DFT results

La₂PdCu (Amm2) by r2SCAN meta-GGA → formation energy from the elements -0.49 eV atom⁻¹
Lu₄MnS₇ (Cm) by r2SCAN meta-GGA → electron effective mass along the b axis 0.30 m₀, effective mass of electrons at an angle of 7° to the crystallographic a axis 0.63 m₀, m_e* at 7° from the ab-plane normal 2.3 m₀
Y₃Cu₄As₄O₂ (I4/mmm) by r2SCAN meta-GGA → magnitude of the O quadrupole coupling constant 0.532 MHz, O NQR frequency ν_NQR (highest line) 0.160 MHz
Pd₂PtZn₉ (P-1) by r2SCAN meta-GGA → formation energy from the elements -0.33 eV atom⁻¹
Au₂InSbSe₄ (P1) by HSE06 hybrid DFT → calculated E_g (direct) 1.68 eV, calculated energy gap including spin-orbit interaction 1.20 eV, calculated minimum direct band gap with spin-orbit coupling 1.62 eV
LaMg₃In₄ (P4/mmm) by r2SCAN meta-GGA → bare plasma frequency ω_pl 4.69 eV, r.m.s. Fermi speed 7.52 ×10⁵ m/s, bulk resistivity × electron mean free path 17.8 ×10⁻¹⁶ Ω m², plasma frequency along the direction where it is lowest 4.63 eV, largest principal value of ω_p 4.72 eV, resistivity × MFP along the best axis 17.4 ×10⁻¹⁶ Ω m²
Sr2Zn2Si (C2/m) by r2SCAN meta-GGA → Im ε_inter at ħω = 0.5 eV 40, Im ε_inter at ħω = 0.75 eV 22, Im ε_inter at ħω = 1 eV 17, Im ε_inter at ħω = 1.25 eV 19, Im ε_inter at ħω = 1.5 eV 18, Im ε_inter at ħω = 2 eV 14
Sr₄Rh₉Ga₅ (R-3m) by r2SCAN meta-GGA → abs. cross section per particle volume (small sphere in water, 400–700 nm) 23 μm²/μm³, abs. cross section per particle volume (small sphere in water, 700–1350 nm) 5.0 μm²/μm³
LiYBr₄ (P2/m) by HSE06 hybrid DFT → calculated E_g (direct) 4.11 eV, calculated energy gap including spin-orbit interaction 4.02 eV
MgZr₃NiIr₂Al₂ (Amm2) by r2SCAN meta-GGA → density of states at the Fermi energy including spin-orbit interaction 0.58 per eV per atom, E_coh (SOC) 5.55 eV atom⁻¹
AsO₂ (C2/c) by r²SCAN with spin–orbit coupling → energy separation of the spin-split valence bands 0.00 meV, linear spin-splitting coefficient for holes 0.00 eV Å, spin-splitting energy ΔE (CB) 0.00 meV, spin-splitting strength α in the conduction band 0.00 eV Å
CaY2Pd3Al3 (Amm2) by r2SCAN meta-GGA (remark: metallic, and in good metals electrons carry most of the heat) → B/G ratio 3.09, longitudinal acoustic velocity 4.72 km s⁻¹, transverse elastic wave velocity v_t 2.25 km s⁻¹, average elastic wave velocity v_m 2.53 km s⁻¹, Debye temperature 277 K, minimal lattice thermal conductivity (k_min) 0.70 W m-1 K-1
Ba3Al3N5 (P-1) by r2SCAN meta-GGA → stiffness coefficient c44 70.1 GPa, stiffness coefficient c55 50.2 GPa, stiffness coefficient c66 30.5 GPa, stiffness coefficient c14 -12.1 GPa, stiffness coefficient c15 7.9 GPa, stiffness coefficient c16 -3.2 GPa
TiCl₃ (C2/c) by r²SCAN+U+rVV10 → effective mass of electrons at an angle of 13° to the crystallographic a axis 9.5 m₀, m_e* at 13° from the ab-plane normal 16 m₀
Ba₂Pd₇Al₁₂ (P-6) by r2SCAN meta-GGA → resistivity–mean free path product along the worst axis 41.8 ×10⁻¹⁶ Ω m²
K₃Cr(O₂)₄ (I-42m) by r2SCAN meta-GGA → μ_0M_s 0.069 T
CaCuZn (Pmma) by r2SCAN meta-GGA → average volume of calcium atoms by Bader partitioning 14.5 Å3, average volume of copper atoms by Bader partitioning 22.8 Å3, average volume of zinc atoms by Bader partitioning 24.4 Å3
Hf3VMn8 (Cm) by r2SCAN meta-GGA → bare plasma frequency ω_pl 1.95 eV, r.m.s. Fermi speed 1.92 ×10⁵ m/s, bulk resistivity × electron mean free path 26.6 ×10⁻¹⁶ Ω m², plasma frequency along the direction where it is lowest 1.62 eV, largest principal value of ω_p 2.23 eV, resistivity × MFP along the best axis 20.7 ×10⁻¹⁶ Ω m²
Co₃Mn₃Sb₂O₁₆ (P1) by HSE06 hybrid DFT → calculated E_g (direct) 2.64 eV, calculated energy gap including spin-orbit interaction 2.56 eV
CaEu2TaO6 (P21/c) by r2SCAN meta-GGA → bare plasma frequency ω_pl 0.27 eV, r.m.s. Fermi speed 0.16 ×10⁵ m/s, bulk resistivity × electron mean free path 117 ×10⁻¹⁶ Ω m², plasma frequency along the direction where it is lowest 0.09 eV, largest principal value of ω_p 0.42 eV, resistivity × MFP along the best axis 53.5 ×10⁻¹⁶ Ω m²
Na₃LiNp₂N₆ (C2/m) by r2SCAN meta-GGA → calculated minimum direct band gap with spin-orbit coupling 0.64 eV
Cu₂HgSnTe₂S₂ (Fmm2) by r²SCAN+rVV10 → electric field gradient V_zz at Cu 2.01 ×10²¹ V/m², asymmetry parameter η of the Cu EFG tensor 0.42, magnitude of the Cu quadrupole coupling constant 10.7 MHz, Cu NQR frequency ν_NQR (highest line) 5.50 MHz, electric field gradient V_zz at Sn 3.52 ×10²¹ V/m², asymmetry parameter η of the Sn EFG tensor 0.29
Mg₃Ni₂Ir₃B (P-62m) by r2SCAN meta-GGA → magnetization M 0.16 μB per atom
Sc3Co (Pnma) by r2SCAN meta-GGA → distance between the nearest scandium and cobalt atoms 2.45 Å